Computed values

Task: estimate the r2SCAN+rVV10 result for LaY4BiO10 (P-1) (no spin).
Answer: volume per atom 15 Å³ per atom

Q: What does r²SCAN give for YScF6 (#11)?
A: The density is 4.44 g/cm³ and the energy of cohesion is 6.01 eV atom⁻¹.